Computed values

## Al2CuTi3 (space group #10), +2% (001) biaxial strain
DFT (PBE) results
unit-cell parameter a: 4.924 Å
unit cell dimension b: 2.918 Å
c-axis length: 6.693 Å
density ρ: 4.512 g/cm3
mean nearest-neighbour distance: 2.679 Å
shortest Ti–neighbor distance in the first coordination shell: 2.692 Å